Calculated properties

- TlHSnF6 (P1), neutral Tl vacancy, 36-atom cell: optPBE-vdW net spin moment of the cell 1 μB, largest spin moment on one atom 0.429 μB
- monoclinic Ca₂CdI₆ (#12), V_Ca⁰ defect, 27-site supercell: r²SCAN+rVV10 net spin moment of the cell 2 μB, largest spin moment on one atom 0.358 μB
- triclinic Y₃TaO₇ (#2), Cl_O defect (site 1 of 7), 1 out of 28: DFT (r2SCAN) net spin moment of the cell 1 μB, largest spin moment on one atom 0.360 μB
- 2H-MoS₂, Er_Mo defect, 1 out of 8: r²SCAN+D3(BJ) (remark: doubtful: the cell isn't fully relaxed) net spin moment of the cell 5.812 μB, largest spin moment on one atom 3.058 μB
- ZnO (F-43m), Pt substituting for Zn, 1 in 16: DFT (PBEsol) (remark: doubtful) net spin moment of the cell 2.031 μB
- orthorhombic ordered CdSe₀.₇₅Te₀.₂₅ (#38), V_Cd⁰ defect (next to 4 Se), 32-site supercell: DFT (PBEsol) (remark: doubtful) net spin moment of the cell 0.388 μB, largest spin moment on one atom 0.037 μB
- triclinic Na₂Ba₂UO₂S₄ (#2), Cl_O defect, 1 out of 6: PBEsol+D4 net spin moment of the cell 1 μB, largest spin moment on one atom 0.676 μB
- trigonal CsMnCrF₆ (#149), Liᵢ⁰ defect, 27-site supercell: DFT (PBEsol) net spin moment of the cell 25 μB, largest spin moment on one atom 4.537 μB
- ZnP2O4H4 (Pmma), Cl substituting for O (2-fold site), 1 in 16: DFT (LDA) net spin moment of the cell 1 μB, largest spin moment on one atom 0.473 μB
- β-CaB₂H₈ (#84), V_Ca⁰ defect, 44-site supercell: DFT (LDA) net spin moment of the cell 2 μB, largest spin moment on one atom 0.235 μB
- triclinic LiC₂H₃O₅ (#1), N_O defect (site 4 of 5), 1 out of 20: PBEsol+D3(BJ) net spin moment of the cell 1 μB, largest spin moment on one atom 0.334 μB
- SiS2 (P21/c), Bi substituting for Si, 1 in 12: r²SCAN+D4 net spin moment of the cell 1 μB, largest spin moment on one atom 0.214 μB
- hexagonal CdTe, Fe_Cd defect, 1 out of 18: HSE06+SOC net spin moment of the cell 3.993 μB, largest spin moment on one atom 3.525 μB, largest orbital moment on one atom, in size 0.153 μB
- rhombohedral LaAlO₃ (#167), Nb_Al defect, 1 out of 8: r²SCAN+D3(BJ) net spin moment of the cell 2 μB, largest spin moment on one atom 0.920 μB
- tetragonal Ra₂ScCuO₄ (#123), Sn_Sc defect, 1 out of 4: DFT (LDA) (remark: doubtful) net spin moment of the cell 0.001 μB, largest spin moment on one atom 0.000 μB
- cubic CaLu₂O₄ (#227), Ca_Lu⁰ defect, 28-site supercell: DFT (PBEsol) net spin moment of the cell 0.997 μB, largest spin moment on one atom 0.081 μB